BEEF-vdW on rescaled rev-vdW-DF2 geometries gives substitutional Hf at a top-layer Al site of the Al-terminated NiAl(100) surface (remark: the same calculation in rev-vdW-DF2 missed its lab check on pure metals) a segregation energy relative to the equivalent site 5.7 Å below the surface (negative if this site is favored) of -0.70 eV. RPBE on r2SCAN geometries predicts that substitutional Si on the Ti site at the maximum of the generalized stacking fault energy (GSFE) curve for 1/3[-12-10] slip on the (10-10) plane in Ti (P63/mmc, no. 194) (remark: not checked against measurements) has a segregation energy at the site closest to the fault plane (negative = bound) of 0.488 eV and a minimum segregation energy among sites near the fault, negative if attractive of -0.154 eV.